{"compound": "a-SiO₂ terminated by OH at an areal density of 4.1 nm⁻²", "system": "band of the antisymmetric Si-O stretch of O bonded to C and Si (mixed with the O-C stretch of CH3 bonded to O; one mode per cell) at the reacting site after the step O-H* + SiPh(OMe)3 → O-SiPh(OMe)2* + MeOH, in-plane cell area of 1.5 nm²", "method": "rev-vdW-DF2", "remark": "such values missed their lab check in r2SCAN+rVV10; one small patch, and a learned potential made the glass; the product may have lower forms", "harmonic vibrational frequency [cm-1]": 810}